Simulation summary

Within r2SCAN+rVV10, rhombohedral ScHfIrPtSb2 (R3m, #160) is found to have an E_f of -1.15 eV atom⁻¹.
Within r2SCAN meta-GGA, MgNi3O7 (R-3c) is found to have a magnetization M of 0.00 μB/atom.
Within r2SCAN+D4, orthorhombic Li2Ge4S9 (Imm2, #44) is found to have a shear modulus G of 12 GPa and a Young's modulus of elasticity of 32 GPa.
Within r2SCAN meta-GGA, NiPt2Se3 (P42/mbc) is found to have an E_f of -0.30 eV atom⁻¹.
Within r2SCAN meta-GGA, tetragonal Na4Au2O (P4/nmm, #129) is found to have a magnetization M of 0.00 μB/atom.
Within r2SCAN meta-GGA, hexagonal TiGe2 (P6_222, #180) is found to have a shear modulus G of 100 GPa and a Young's modulus of elasticity of 236 GPa.
tetragonal PdHgTl2 (P4_2/mnm, #136) was studied in r2SCAN meta-GGA, where its cell volume per atom equals 25.2 Å³/atom.
Zr4N3 (P4/mmm) was studied in r2SCAN meta-GGA, where its cell volume per atom equals 13.8 Å³/atom.
Within r2SCAN+rVV10, BeSiSe3 (Cc) is found to have a cell volume per atom of 21.4 Å³/atom.
Within r2SCAN meta-GGA, hexagonal ZrZn2 (P6_3/mmc, #194) is found to have a maximum atomic magnetic moment μ_max of 0.71 Bohr magnetons, a J_s of 0.26 T, a modulus of the electron spin polarization P(E_F) of 29 % and a magnetic energy difference ΔE = E_other − E_FM (lowest-energy other order) of 45.6 meV per magnetic atom. Measurements on ZrZn2 (Fd-3m) find a saturation magnetisation of 0.04 T.
Within r2SCAN, at 300 K with vibrations, monoclinic TbBO3 (C2/c, #15) is found to have a r2SCAN volume at 300 K including vibrational effects of 11.14 Å³/atom.
Within HSE06+D3, rhombohedral As2TeSe2 (R-3m, #166) (remark: without LO-TO splitting) is found to have a highest phonon wavenumber at q = 0 (without LO–TO splitting) of 248 cm-1.
Within r2SCAN meta-GGA, a (11-20) slab of trigonal ordered Mg0.5Zn0.5S (P3m1, #156) is found to have an ionization potential of 6.42 eV.
rhombohedral GeSb2Te4 (temperature: 600, bands: hse06, carriers: holes, doping: 19) was studied in perturbation theory (r2SCAN), where its electronic dielectric constant supplied to AMSET equals 42.5.
Within r2SCANh, La2WO6 (P31c) is found to have a calculated smallest valence-to-conduction band separation at the same k-point of 4.40 eV, a calculated band gap with SOC of 4.26 eV, a density ρ of 7.77 g/cm^3 and an E_compound − E_competing phases of 87 meV atom⁻¹.
tetragonal Zn2TiO4 (P4_122, #91) was studied in QSGW with the vertex, where its QP energy gap at the vertex-corrected QSGW level equals 5.36 eV and its E_g^dir (QSGW + vertex) equals 5.36 eV. When Zn2TiO4 (cubic inverse spinel, Fd-3m) is measured, the optical gap is 3.56 eV (direct Tauc plot, phase assigned within multiphase powder, diffuse reflectance Tauc plot) and the optical gap is 3.44 eV (direct Tauc plot, phase assigned within multiphase powder, diffuse reflectance Tauc plot).
monoclinic La2Ti2O7 (P2_1, #4) was studied in r2SCAN+U, Reuss's bound at 300 K, where its Reuss bound on the bulk modulus at T = 300 K calculated with r²SCAN+U equals 134.3 GPa.
Within HSE06 hybrid DFT, Ga2Si2O7 (C2/c) is found to have a calculated smallest valence-to-conduction band separation at the same k-point of 5.94 eV, a calculated band gap with SOC of 5.94 eV, a density ρ of 4.18 g/cm^3 and an E_compound − E_competing phases of 36 meV atom⁻¹.
Within r2SCAN+U, with HSE06's ε∞, monoclinic Gd2CuMnO6 (P2_1/m, #11) is found to have a static k value of 19.3.
triclinic Mg5Al6O14 (P-1, #2) (temperature: 300) was studied in Boltzmann equation in r2SCAN, where its average phonon linewidth-to-frequency ratio at 300 K from the Boltzmann transport equation with r2SCAN equals 0.99 % and its r2SCAN BTE coherent share of κ_lat at 300 K equals 7.59 %.
Within r2SCAN meta-GGA, Fe2GeN3 (Cmc21) is found to have a cell volume per atom of 11.3 Å³/atom.
Within r2SCAN0, orthorhombic Ba2Hg(BO3)2 (Aea2, #41) is found to have a calculated smallest valence-to-conduction band separation at the same k-point of 5.41 eV, a density ρ of 5.14 g/cm^3 and an E_compound − E_competing phases of 30 meV atom⁻¹.
Within r2SCANh, rhombohedral ordered Ba0.5Ca0.5CdSnP2 (R3m, #160) is found to have a cell volume per atom of 25.1 Å³/atom.
The (11-23) surface of TmBiO3 (R3c) was studied in r2SCAN meta-GGA, where its surface energy per unit area equals 1.03 J/m2.